Calculated properties

formula	functional	result
Be in GaN	VASP (HSE06 on PBE+U geometries)	activation energy for hole capture 0.00875 eV; electron capture coefficient (radiative) 0.311 10⁻¹³ cm³/s
Mg point defect in the Al$_{12}$Ga$_{24}$N$_{36}$ host	HSE06 configuration-coordinate curves (equal parabolas), with PBE+U band edges corrected to HSE06	activation energy for hole capture 0.000300 eV
Sr in Al4Ga26In6N36	HSE06 configuration-coordinate curves (equal parabolas), with PBE+U band edges corrected to HSE06	activation energy for hole capture 0.131 eV
Ca point defect in the Al$_{9}$Ga$_{27}$N$_{36}$ host	HSE06 configuration-coordinate curves (equal parabolas), with PBE+U band edges corrected to HSE06	activation energy for hole capture 0.100 eV